Calculated properties

formula  space group  system  method  remark  result
Rb3ZnBr5  Pnma  -  r2SCAN+rVV10  -  vib. free energy (50 K) 14 meV/atom; vib. free energy (100 K) 4 meV/atom; vib. free energy (200 K) -32 meV/atom; vib. free energy (298 K) -79 meV/atom; vib. free energy (600 K) -269 meV/atom; vib. free energy (1000 K) -581 meV/atom
Zr2FePtSb2  I-42d  absolute temperature 300 K  r²SCAN  -  phonon frequency at which cumulative κ_lat reaches 50% of the total 63 cm^-1; phonon frequency at which cumulative κ_lat reaches 90% of the total 157 cm^-1
V3WSe8  Cm  absolute temperature 600 K  r2SCAN+rVV10  -  phononic part of the thermal conductivity 8.1 W/m-K; lattice thermal conductivity without isotope scattering 8.2 W/m-K; phonon thermal conductivity for a grain size of 100 nm 5.3 W/m-K; lattice contribution to the thermal diffusivity 4.1 mm²/s; volumetric specific heat at constant volume 1.98 MJ/(m³ K); anharmonic linewidth/frequency (heat-capacity-weighted, %) 1.5
CaPtGe2  Immm  -  r2SCAN with spin–orbit coupling  The undoped crystal's own electrons and holes change the coefficient by 10 μV/K or more up to 10²¹ per cm³ at 300 K, up to 10²¹ at 600 K and up to 10²¹ at 900 K, and the second set's often at heavier doping and lower temperature too. Those values, of which some even have their sign reversed, hang on the overlap, and on giving electrons and holes the same relaxation time. HSE06 gives these bands no gap  S_c (undoped, 300 K) -15 μV/K; S_c (undoped, 600 K) -25 μV/K; S_c (undoped, 900 K) -33 μV/K
matlockite-type lanthanum oxide chloride  -  electrons  HSE06 with spin–orbit coupling  -  900 K Seebeck coefficient when doped to 1e+18 carriers per cubic centimeter -572 μV/K; 900 K Seebeck coefficient when doped to 1e+19 carriers per cubic centimeter -374 μV/K; 900 K Seebeck coefficient when doped to 1e+20 carriers per cubic centimeter -188 μV/K
GaSbO4 (gallium antimonate)  I41md  -  r²SCAN  -  stiffness matrix element C11 438 GPa; stiffness matrix element C12 13.6 GPa; stiffness matrix element C13 154 GPa; stiffness matrix element C33 450 GPa; stiffness matrix element C44 113 GPa; stiffness matrix element C66 50.7 GPa
KAg2PS4  I-42m  -  r²SCAN  signs depend on the cell's orientation  piezoelectric tensor component e14 -0.07 C/m2; piezoelectric tensor component e36 -0.12 C/m2
MgZrIrAl  F-43m  -  r²SCAN  -  position of the strongest infrared absorption band 150 cm^-1; highest infrared intensity among the vibrational modes 1546 km/mol; total IR intensity 1693 km/mol; highest infrared-active longitudinal optical mode frequency 339 cm^-1